Task: estimate the rev-vdW-DF2 result for Rh(CH2CHCH2)(CO) adsorbed on the Al/Rh-terminated RhAl(110) surface (remark: this method missed its lab check).
Answer: formation energy (reference phases: Rh(s), CH4(g), H2O(g), H2(g)) 3.44 eV

Task: estimate the DFT-r2SCAN result for O-vacancy defect in a-In-Ga-Zn-O of metal composition In:Ga:Zn = 1:2:1 (atomic) (averaged over sites, Fermi level at EC, chemical potential from ½O2) (remark: a learned potential made the glass; not checked against measurements).
Answer: defect formation energy E^f[X^q] for q = +2 3.74 eV and defect formation energy E^f[X^q] for q = 0 3.79 eV

Task: estimate the DFT-r2SCAN result for O interstitial in amorphous In-Zn-O (In:Zn = 5:1) (at a site where it rests at charge 0 as a peroxide ion, with O bonded to Zn at 2.05 Å, In at 2.30 Å, In at 2.37 Å, and O bonded to In at 2.12 Å, In at 2.23 Å, In at 2.39 Å, Fermi level at the conduction band minimum, against ½O2) (remark: a learned potential made the glass; not checked against measurements, and a related check on crystals missed; a single hole may be bound too weakly; one site in one model; includes a lasting rearrangement of the glass).
Answer: defect formation energy E^f[X^q] for q = -1 0.18 eV

Task: estimate the DFT-HSE06 result for an O vacancy holding one H in amorphous In-Zn oxide (In:Zn = 2:1) (mean over sites, Fermi level at the conduction band minimum, against ½O2 and ½H2) (remark: a learned potential made the glass; not checked against measurements; some of its traps are shallow in r2SCAN, and may ionise in a larger cell).
Answer: defect formation energy E^f[X^q] for q = -1 4.60 eV

Task: estimate the optB88-vdW//rev-vdW-DF2 result for CCC adsorption on Ni-terminated δ-Ni2Si(100), axes ordered b < a < c (remark: the same calculation in rev-vdW-DF2 missed its lab check).
Answer: ΔE_form (ref. CH4(g) and H2(g)) 6.29 eV

Task: estimate the HISS result for a single F-for-O substitution in an amorphous InGaZnO4 model obtained by cooling at 270 K ps⁻¹ (EF at CBM, vs. ½F2 and ½O2, original O-site coordination: 1 Ga (1.82 Å) + 2 In (2.13, 2.18 Å)) (remark: a learned potential made the glass; not checked against measurements; one site in one model).
Answer: defect formation energy E^f[X^q] for q = +1 -0.87 eV and defect formation energy E^f[X^q] for q = -1 -0.36 eV

Task: estimate the r²SCAN+rVV10//rev-vdW-DF2 result for W(CH2)(CH3)5 on tetragonal WSi2(112) with Si termination (remark: the same calculation in rev-vdW-DF2 missed its lab check; some starts fell apart, so it may be short-lived).
Answer: formation energy w.r.t. W(s) + CH4(g) + H2(g) 6.31 eV

Task: estimate the HSE06 (relaxed in HSE06) result for the F_O defect in a-In-Ga-O (In/Ga = 1/2) (O site originally coordinated by two Ga (1.89, 2.10 Å) and two In (2.21, 2.24 Å), Fermi level at the CBM, relative to ½F2 and ½O2) (remark: a learned potential made the glass; not checked against measurements; one site in one model).
Answer: defect formation energy E^f[X^q] for q = +1 -0.94 eV